{"compound": "CePdAl3", "space_group": "I4mm", "method": "r2SCAN", "number of electrons in occupied 5d states per Ce atom": 2.3, "centre of gravity of the occupied Ce 5d states with respect to the Fermi energy [eV]": -2.01, "number of electrons in occupied 4f states per Ce atom": 1.1, "centre of gravity of the occupied Ce 4f states with respect to the Fermi energy [eV]": -0.31, "number of electrons in occupied 4d states per Pd atom": 9.3, "centre of gravity of the occupied Pd 4d states with respect to the Fermi energy [eV]": -3.79}
{"compound": "ZrSnSe3S", "space_group": "Pmn2_1", "method": "r2SCAN+rVV10", "number of electrons in occupied 3p states per S atom": 4.6, "S 3p-band center vs. VBM (occupied states) [eV]": -2.36}
{"compound": "LaCoSb3", "space_group": "Pbcm", "method": "r2SCAN", "number of electrons in occupied 5d states per La atom": 2.2, "centre of gravity of the occupied La 5d states with respect to the Fermi energy [eV]": -2.68, "number of electrons in occupied 4f states per La atom": 0.2, "centre of gravity of the occupied La 4f states with respect to the Fermi energy [eV]": -1.56, "number of electrons in occupied 3d states per Co atom": 8.0, "centre of gravity of the occupied Co 3d states with respect to the Fermi energy [eV]": -1.78}
{"compound": "C11H15BO3", "space_group": "P-1", "method": "r2SCAN+rVV10", "number of electrons in occupied 2p states per O atom": 4.8, "O 2p-band center vs. VBM (occupied states) [eV]": -3.59}